With PET-OMat-S (machine-learned potential), we obtain for SnGeN2 in R3m, rhombohedral an enthalpy of formation of 0.11 eV per atom.